## Mg6PtAg2 [P-3m1], (10-10) surface, 12.2 Å film
DFT (PBEsol) results
surface formation energy: 0.96 J/m2